With rev-vdW-DF2//r2SCAN+rVV10, we obtain for the reaction Ru(tmm)(CO)3 → Ru(tmm)(CO)2* + CO (Ru(tmm)(CO)3 = tricarbonyl(trimethylenemethane)ruthenium) at a full inhibitor layer of acetic acid (bound by AcOH + OH* → C2H3O2* + H2O; 6.7 per nm²) on a-HfO2 (6.7 OH/nm²) (1.19 nm² of surface per supercell) (remark: not checked against measurements; a structure isn't fully relaxed; a surface atom is drawn up, over an unknown barrier; from a constrained structure, not a true saddle; one patch of a glass that a learned potential made; other bonds change too) a TS energy relative to separated reactants of 3.91 eV, an activation barrier from the adsorbed state of 4.47 eV and a transition-state destabilization by the inhibitor (positive if raised), inhibited minus uninhibited surface at their respective best sites of 3.02 eV. Calculations on a surface Ir atom (bonded to 9 Ir, and to N of the adsorbate; 0.2 Å above the adsorbate-free surface's top heavy atom) beside intact adsorbed N2 on pristine iridium (111) substrate (surface coverage 0.98 nm⁻²) with r2SCAN ΔSCF on r2SCAN+rVV10 geometries yield an EB(Ir 4f7/2) (EF = 0, calibrated to one experimental line) of 60.94 eV, an Ir 4f7/2 binding energy shift relative to the substrate peak of 0.13 eV, an initial-state part of BE(Ir 4f7/2) − BE(substrate Ir 4f7/2) of -0.05 eV and a final-state (screening) contribution to the Ir 4f7/2 binding energy shift from the substrate line of 0.18 eV. Calculations on an isolated pair of neutral Ga and Sb atoms (lowest electronic state found, relative to the separate atoms) with scalar-relativistic PBE0 (remark: not checked against measurements) yield an interatomic potential at 2.2 Å of -0.988 eV and an interatomic potential at 2.4 Å of -1.560 eV. With r2SCAN on HSE06 geometries, we obtain for a P-on-O substitution in rock-salt magnesium oxide (charge +2, spin 1/2, about C2 symmetry, nucleus: O with 6 Mg at 2.08 to 2.14 Å, 3.22 Å from the atom with the most spin, mean of 2 alike) (remark: this charge is never the stable one; in a test radical the isotropic part was over 25% off the all-electron value) an a_iso(¹⁷O) of -6.78 MHz and an axial component of the ¹⁷O hyperfine tensor, (A∥ − A_iso)/2 of -3.52 MHz.